Calculated properties

When MgNiSi2O6 in C2/c is calculated with r2SCAN+U, the maximum local magnetic moment is 1.72 μ_B, the magnetisation μ0M is 0.00 T and the energy advantage of parallel spin alignment over the best alternative arrangement is -2 meV per magnetic atom.
When the silver magnesium indium telluride AgMgInTe₃ in Cm is calculated with DFT (r2SCAN), the bulk modulus is 39 GPa.
We ran r2SCAN+rVV10 on NaSiS₂ in P2/m and found that its formation energy per atom is -1.0 eV atom⁻¹.
We ran DFT (r2SCAN) on the (021) facet of yttrium germanide YGe₃ in Cmcm and found that its surface energy is 0.9 J/m2.
We ran BSE on r2SCAN on Bi2O2(C4O4) in C2/m and found that its C K-edge XLD is 16.80 Mb and its BSE depth of the lowest-energy C K-edge XAS peak below the CBM is 2.5 eV.
When the sodium zirconium nitride NaZr₃N₄ in Pm3̄m is calculated with DFT (r2SCAN), the magnetic moment is 0.0 μB per atom.
We ran r2SCAN+rVV10 on Pb2P2S6 in P21/c and found that its formation energy per atom is -0.6 eV atom⁻¹.
When the bismuth scandium selenide Bi₃ScSe₆ in P2₁/m is calculated with perturbation theory (r2SCAN), the ε∞ used in AMSET is 13.6.
We ran DFT (r2SCAN) on the (0001) facet of yttrium copper sulfide YCuS₂ in P6₃/mmc and found that its E_vac − E_VBM is 5.5 eV.
We ran r2SCAN+D4 on the (01-18) surface of Ge3Te4 in R-3m and found that its surface energy is 0.3 J/m2.
We ran Meep, on r2SCAN on BaHgIn intermetallic in Imm2 and found that its extinction ratio of the wire grid at 365 nm is 25.4 dB and its 365 nm transmittance as a wire-grid polarizer is 68 %.
We ran Meep, on r2SCAN on Sm3Co6Sn5 in Immm and found that its image contrast of the mask's dense lines is 93.0 % and its reticle-induced offset in best focus between two pitches is 8.5 nm.